First-principles data

Within BEEF-vdW, Sb substituting for Ta in Ta4N5 [I4/m] (1 in 16) (remark: doubtful: it includes the strain energy of another functional's geometry) is found to have a substitution energy E_sub of 6.10 eV.

Within PET-MAD-S 1.6 (machine-learned potential), the rubidium palladium fluoride RbPdF6 [R-3m] is found to have a minimum optical phonon frequency ω_min at the Γ point (imaginary modes negative) of -75.98 cm-1.

Within DFT-PBEsol, RhCo3Pt intermetallic [R3m] is found to have an aggregate shear-wave velocity V_S of 3.067 km/s and a Debye characteristic temperature from elastic data of 441.4 K.

A neutral germanium self-interstitial (Ge_i) in GeSi4C2 [Cm] (42-atom cell, from the pure elements) was studied in DFT-PBEsol (remark: doubtful: the cell isn't fully relaxed), where its ΔE_f equals 1.43 eV.

A silicon-for-antimony substitution (Si_Sb) (next to 4 Ga) in GaInPSb [P-4m2] (1 in 8) was studied in DFT-PBEsol (remark: doubtful), where its total spin magnetic moment of the cell equals 0.082 μB and its largest atomic spin magnetic moment equals 0.007 μB.

The (100) surface of ZrNi2Al5 [I4/mmm] (10.0 Å film) was studied in hybrid DFT (HSE06), where its density of states N(E) averaged over approximately E_F ± 0.2 eV equals 0.302 states/eV per atom.

The (100) surface plane of BaMgAg intermetallic [I4/mmm] (4.7 Å film) was studied in hybrid DFT (HSE06), where its theoretical bandgap energy equals 0.00 eV.

An indium-for-palladium substitution (In_Pd) in Co3PdSiGe3 [Cm] (1 in 4) was studied in DFT (r2SCAN), where its density of states N(E) averaged over approximately E_F ± 0.4 eV equals 0.517 states/eV per atom.

C11b MoGe2(100) (8.2 Å film) was studied in r²SCAN+SOC, where its surface formation energy equals 2.06 J/m2.

A nickel-for-chromium substitution (Ni_Cr) in WCrMn4 intermetallic [F-43m] (1 in 4) was studied in DFT-PBEsol, where its substitution energy E_sub equals 0.01 eV.

Within SevenNet-0 (machine-learned potential), a carbon-for-gallium substitution (C_Ga) in hexagonal GaYO3 [P63cm] (1 in 6) is found to have a substitution energy E_sub of 3.69 eV.

Within r²SCAN+D4, BiLaO2Se(010) [P21/m] (6.1 Å film) is found to have an EA of 2.05 eV.